With HSE06, we obtain for HgBeZnTe3 (P3m1) an effective mass of electrons of 0.11 m0.
Calculations on Ga3BN2P2 (P-4m2) with BEEF-vdW (remark: doubtful: the gap is so narrow that the bands may be inverted) yield an effective mass of electrons of 0.12 m0.